hexagonal TiMoS2Te2 (No. 187), +0.75% equibiaxial strain in (0001) by rev-vdW-DF2 -> cell volume per atom 21.8 Å³ per atom